DFT results

| Crystal | Space group | Functional | Formation enthalpy [eV/atom] | experimental value |
|---|---|---|---|---|
| Au3Cu | I4/mmm | rMS-RPBEl | 0.0 | Au3Cu (phase not stated): formation enthalpy -16.1 kJ/mol (298 K) |
| Bi₂In₄PSb | I4̄ | DFT-r2SCAN | -0.2 | - |